Formula & Symmetry & System & Theory & Result \\
\hline
Pd4Ag5 & C2/m & -0.75% biaxial strain in the (001) plane & r²SCAN & V/N 16.1 Å3/atom \\
Al4As3Sb & R3m & - & PET-MAD-S 1.6 (machine-learned potential) & G$_{VRH}$ 35.87 GPa; E$_{Hill}$ 90.43 GPa; c$_{11}$ 115.6 GPa; c$_{12}$ 39.14 GPa; c$_{13}$ 31.84 GPa; c$_{33}$ 129.8 GPa \\
rhombohedral NaSc₂BiO₆ & R3 & - & SevenNet-0 (machine-learned potential) & G$_{VRH}$ 47.60 GPa; E$_{Hill}$ 124.8 GPa; c$_{11}$ 188.0 GPa; c$_{12}$ 94.41 GPa; c$_{13}$ 69.87 GPa; c$_{33}$ 157.8 GPa \\
V4TiC5 & R-3m & +1% biaxial strain in the (0001) plane & PBEsol & electronic DOS in a window of about ±0.2 eV centered on the Fermi energy 0.414 states/eV per atom; strain energy E$_{s}$ 3.633 meV/atom; average in-plane stress (tensile positive) 6.322 GPa \\
HfMo$_{8}$ & I4/mmm, #139 & - & HISS & V/N 15.9 Å3/atom \\
Hf$_{2}$TiPd$_{2}$Ni$_{2}$Bi$_{4}$ & Pm, #6 & 8 GPa & r²SCAN & electronic DOS in a window of about ±0.4 eV centered on the Fermi energy 0.497 states/eV per atom \\
Ga3B3As4Bi2 & P3m1 & on the lattice of Ga3B3As4Sb2 & TM & theoretical E$_{g}$ 0.00 eV \\
MnCo$_{2}$Ga$_{3}$ & P4/mmm, #123 & - & HSE06 & magnetic moment 0.99 μB per atom \\
ordered LiMg$_{0.5}$Cd$_{0.5}$Bi & P$\bar{4}$m2, #115 & - & MACE-MPA-0+D3(BJ) (machine-learned potential) & minimum optical phonon frequency ω$_{min}$ at the Γ point (imaginary modes negative) 25.48 cm^-1 \\
Hf$_{3}$SSe$_{3}$Te$_{2}$ & Cm, #8 & -0.8% equibiaxial strain in (100) & rev-vdW-DF2 & V/N 26.1 Å3/atom \\
nickelous oxalate & P2$_{1}$/c, #14 & - & r2SCANh & imaginary part of the refractive index at 589 nm 0.000 \\
La$_{3}$GeS$_{2}$ & C2/c, #15 & - & r²SCAN & electronic DOS in a window of about ±0.4 eV centered on the Fermi energy 0.339 states/eV per atom; energy relative to the Immm ordering -0.517 meV/atom \\
VCoSi & R$\bar{3}$m, #166 & - & PBEsol & c$_{33}$ 297.8 GPa; c$_{44}$ 110.6 GPa; isotropic Poisson ratio (VRH) 0.307; polycrystalline longitudinal sound velocity 7.305 km s⁻¹; v$_{t}$ (polycrystal) 3.856 km s⁻¹; Debye temperature Θ$_{D}$ from the average sound velocity 543.5 K \\
ScPb2TaO6 & P4/mbm & -3% uniaxial strain along [100], other dimensions held & HSE06 & mean nearest-neighbour distance 2.081 Å; smallest first-neighbour distance of oxygen 1.977 Å; distance from O to its farthest first-shell neighbor 2.141 Å \\
TiNb2Mo4 & R3m & - & r²SCAN & electronic DOS in a window of about ±0.2 eV centered on the Fermi energy 1.004 states/eV per atom \\
sodium aurate & Cmcm, #63 & under uniaxial strain of +3% in the [010] direction, other dimensions fixed & PBEsol & theoretical E$_{g}$ 1.01 eV \\